Formula, Space group, Case, Theory, Result
In, "P63/m, No. 176", "(10-10) slab, 10.1 Å film", HSE06, density of states within about 0.2 eV of the Fermi energy 0.301 states/eV per atom
orthorhombic WP2, -, "(100) slab, 9.5 Å film", PBEsol, density of states within about 0.2 eV of the Fermi energy 0.597 states/eV per atom
Ni3Si, I4/mmm, "(100) surface, 8.7 Å film", HSE06, density of states within about 0.2 eV of the Fermi energy 0.570 states/eV per atom
SrPdSb, -, "(11-20) film, about 9 Å thick (on the ordered crystal's own axes), with As for the outermost Sb", BLYP, density of states within about 0.2 eV of the Fermi energy 0.789 states/eV per atom
TiNi5Cu2, "I4/mmm, No. 139", "(100) slab, 7.2 Å film", LDA, density of states within about 0.2 eV of the Fermi energy 0.785 states/eV per atom
LaNi2Zn5, "Immm, No. 71", "(010) slab, 3.6 Å film", mBEEF, density of states within about 0.2 eV of the Fermi energy 0.342 states/eV per atom
Ag2SbTe2Se, "Cmc21, No. 36", "(110) slab, 12.4 Å film", PBEsol, density of states within about 0.2 eV of the Fermi energy 0.463 states/eV per atom
Nb6Mn5Ru, "Immm, No. 71", "(001) slab, 6.5 Å film", r2SCAN, density of states within about 0.2 eV of the Fermi energy 0.870 states/eV per atom; spin polarization P close to the Fermi level -11.45 %; largest local spin magnetic moment μ_spin 3.187 μB